Calculated properties

| crystal | space group | case | method | remark | result |
|---|---|---|---|---|---|
| VIn3O7 | R3m | +2% biaxial strain in the (0001) plane | GGA-PBEsol | - | energy relative to the unstrained structure 2.529 meV/atom; mean in-plane stress (negative in compression) 1.530 GPa |
| HfZrGa2 | C2 | -4.5% biaxial strain in the (100) plane | SevenNet-0 (machine-learned potential) | - | energy relative to the unstrained structure 42.05 meV/atom; mean in-plane stress (negative in compression) -8.444 GPa |
| cubic TiS2 | - | +1% biaxial strain in the (110) plane | LDA | - | energy relative to the unstrained structure 1.416 meV/atom; mean in-plane stress (negative in compression) 1.235 GPa |
| NbKO3 | Amm2 | +1.5% shear strain between [001] and [100] | HSE06 | - | energy relative to the unstrained structure 0.720 meV/atom; shear stress 1.230 GPa |
| SnPb4Se3Te2 | R3m | +1.5% biaxial strain in the (11-20) plane, other dimensions held | PET-OMat-S (machine-learned potential) | doubtful: the cells may differ in a second way, such as a distortion that only some of them made, so their differences needn't come from the stated change | energy relative to the unstrained structure 1.968 meV/atom; mean in-plane stress (negative in compression) 0.840 GPa |
| Rh4NiCu5 | P3m1 | +1% biaxial strain in the (0001) plane, other dimensions held | PET-OMat-S (machine-learned potential) | - | energy relative to the unstrained structure 3.388 meV/atom; mean in-plane stress (negative in compression) 4.066 GPa |
| VTiO4 | I4_1md | +2% uniaxial strain along [100] | MACE-MPA-0 (machine-learned potential) | - | energy relative to the unstrained structure 2.746 meV/atom; uniaxial normal stress (compression negative) 4.225 GPa |
| delta-Ni2Al3 | - | +4.5% shear strain between [1-100] and [11-20] | EAM (force field) | - | energy relative to the unstrained structure 3.888 meV/atom; shear stress 2.049 GPa |
| RuAl2 | I4/mmm | +1% uniaxial strain along [110] | r²SCAN | - | energy relative to the unstrained structure 1.308 meV/atom; uniaxial normal stress (compression negative) 3.102 GPa |
| ordered In0.4Ga0.6As | Imm2 | +2% biaxial strain in the (001) plane | GFN1-xTB (tight binding) | - | energy relative to the unstrained structure 4.432 meV/atom; mean in-plane stress (negative in compression) 1.413 GPa |
| SnZn3CdO6 | R3m | +6.75% shear strain between [1-100] and [0001] | BEEF-vdW | - | energy relative to the unstrained structure 6.219 meV/atom; shear stress 2.195 GPa |
| ordered In0.2Al0.8As0.8Sb0.2 | I-4m2 | +1.6% biaxial strain in the (001) plane | MACE-MPA-0 (machine-learned potential) | - | energy relative to the unstrained structure 2.896 meV/atom; mean in-plane stress (negative in compression) 1.109 GPa |